* TiRh3Zn2 (Cmmm, No. 65): r2SCAN states at the Fermi level per eV per atom of its element (Ti 3d) 0.22, states at the Fermi level per eV per atom of its element (Rh 4d) 0.30, states at the Fermi level per eV per atom of its element (Zn 3d) 0.009
* Rh3ZnC (Pm-3m, No. 221): r2SCAN interband ε2 (0.5 eV) 14, interband ε2 (0.75 eV) 21, interband ε2 (1 eV) 26, interband ε2 (1.25 eV) 27, interband ε2 (1.5 eV) 30, interband ε2 (2 eV) 33